TiTcSi(10-11) [P-62m]
functional: DFT (LDA)
surface energy: 3.06 J/m2

Co3Ge2S2(0001) [R-3m]
functional: DFT (r2SCAN)
surface energy: 0.48 J/m2